Computed values

Calculations on SrMg2As2 (C2/m, no. 12) with r2SCAN yield a bulk modulus of 53 GPa.
With PBEsol, we obtain for NbNi2Al (P6_3/mmc, no. 194) a bulk modulus of 197 GPa.
With r2SCAN, we obtain for GaB2NP2 (P3m1, no. 156) a bulk modulus of 170 GPa.
With PET-OMat-S (machine-learned potential), we obtain for ordered Ga1.5Al0.5PBi (Amm2, no. 38) a bulk modulus of 51 GPa.
Calculations on Mg2CdZn2Se5 (Imm2) with PET-OMat-S (machine-learned potential) yield a bulk modulus of 49 GPa.
Calculations on Ta5TiCN5 (P3m1) with PBEsol yield a bulk modulus of 334 GPa.
With PET-OMat-S (machine-learned potential), we obtain for ordered K0.5Na1.5CuAs (Pm, no. 6) a bulk modulus of 27 GPa.
With PBEsol, we obtain for NaLi2GaI4 (I4/mmm, no. 139) a bulk modulus of 20 GPa.